DFT results

We ran r2SCAN+rVV10 on Mg4In14Sb17 (Cm) and found that its ΔHf is -0.23 eV atom⁻¹.